the (010) Gd2WO6 surface [P212121, orthorhombic] (terminated by Gd over O, from the bulk band edges) was studied in DFT (r2SCAN), where its electron affinity equals 3.2 eV.
The v_Si defect in 24R-SiC (3a site at (0, 0, 0.71)) was studied in r2SCAN with HSE06 band edges, where its transition level above valence band (+2/+1) equals 1.40 eV, its transition level below conduction band (+2/+1) equals 1.21 eV, its transition level above valence band (+1/-1) equals 1.81 eV, its transition level below conduction band (+1/-1) equals 0.80 eV, its transition level above valence band (-1/-2) equals 2.53 eV and its transition level below conduction band (-1/-2) equals 0.08 eV.
The I_Te defect in Nb3Sb2Te5 [I-43m, cubic] (12d site (0.25, 0.5, 0)) was studied in hybrid DFT (HSE06), where its transition level above valence band (+1/0) equals 1.25 eV and its transition level below conduction band (+1/0) equals 0.00 eV.
Within r2SCAN with HSE06 band edges, the O_As defect in CaGa2As2 [P63/mmc, hexagonal] (at the defect's most favorable μ limit) (remark: further charges may be stable) is found to have a formation energy with Fermi level at valence band top (charge -3) of 2.09 eV.